## NaAl4W3Re4O27 (space group Pmc21), wavelength: 633, thickness: 10
r²SCAN results
reflectance contrast between polarisations at 633 nm: 18 points
volume-normalized absorption cross-section of a small spherical particle in water, averaged over λ = 400–700 nm: 5.5 μm² per μm³
volume-normalized absorption cross-section of a small spherical particle in water, averaged over λ = 700–1350 nm: 36.9 μm² per μm³
imaginary part of the interband dielectric function averaged over 800–2500 nm: 8.0